r²SCAN predicts that NbMoSi3C5 in Cm, #8 has a mean bond length at the Nb site for 4-fold coordination of 2.085 Å and a mean bond length at the Mo site for 4-fold coordination of 2.079 Å.